Calculated properties

* Hg5Se2Te3 [R3m], (11-20) surface, 9.2 Å film: DFT-PBE ionization energy 5.12 eV
* ZnCaF$_{4}$ [C2/c], neutral interstitial Cu, 24-atom simulation cell, with respect to the elemental phases: PET-OMat-S+D3(BJ) (machine-learned potential) formation energy 4.30 eV
* Mn2Sb [P4/nmm], (100) surface, 7.7 Å film: DFT-PBEsol (remark: not the ground state) net magnetization 1.90 Bohr magnetons per atom
* CoIrNi2Si8 [R-3m]: DFT-PBE calculated band gap 0.00 eV